Computed values

When NiN2Se2 (space group C2/m) is calculated with r²SCAN+rVV10, the electron effective mass is 0.79 m_e.
When BiCuPtS3 (bismuth copper platinum sulfide) (space group P2_12_12_1) is calculated with r2SCAN, the electron effective mass is 0.53 m_e.
We ran r2SCAN on Na2CeBiS4 (sodium cerium bismuth sulfide) (space group P2/m) and found that its electron effective mass is 0.49 m_e.
When Rb2CaH2Cl2 (space group I4/mmm) is calculated with r²SCAN+rVV10, the electron effective mass is 1.00 m_e.
We ran r²SCAN+rVV10 on Y2NICl2 (space group C2/m) and found that its electron effective mass is 2.40 m_e.
We ran r2SCAN on MnLa2O2Se2 (space group Cmc2_1) and found that its electron effective mass is 0.74 m_e.
When HfLi2TeO6 (space group R3) is calculated with r2SCAN, the electron effective mass is 0.80 m_e.
When NaYTe2 (sodium yttrium telluride) (space group R-3m) is calculated with r²SCAN+rVV10, the electron effective mass is 0.47 m_e.
When AlOBr (space group Pca2_1) is calculated with r²SCAN+rVV10, the electron effective mass is 0.42 m_e.
We ran r²SCAN+rVV10 on K3Tm2ScSe6 (space group C2/m) and found that its electron effective mass is 0.63 m_e.
When CaIrB2O6 (space group R-3) is calculated with r2SCAN, the electron effective mass is 8.00 m_e.
We ran r²SCAN+rVV10 on K2NaPaTe4 (space group P2/m) and found that its electron effective mass is 9.80 m_e.